At the r2SCAN+SOC level, the (0001) surface of Ta₄Nb₃ in R3̄m (19.8 Å slab) shows a DOS near EF (about ±0.2 eV) of 1.234 states/eV per atom.

At the HSE06 level, the (010) surface of CaNbBi2O8 in Cmmm (3.6 Å film) shows a DOS near EF (about ±0.2 eV) of 0.475 states/eV per atom.